{"formula": "clean Si(111)-2×2 with adatoms", "case": "band of the symmetric Sn-H stretch of SnH3 bonded to Si (one mode per cell) at the reacting site after the step SnH4(g) → SnH3* + H* (at an adatom and the nearest rest atom (bare Si and bare Si)), 1.5 nm² cell", "xc": "rev-vdW-DF2", "remark": "the product may have lower forms", "harmonic frequency [1/cm]": 1813}